Calculated properties

We ran LDA on trigonal C2Ge2NbSi3 (P3m1) and found that its theoretical VBM–CBM gap is 0.00 eV.
We ran GGA-PBEsol on orthorhombic AuPdSn8 (C222) (under biaxial strain of -1.5% in the (001) plane) and found that its cell volume per atom is 23.8 Å³/atom.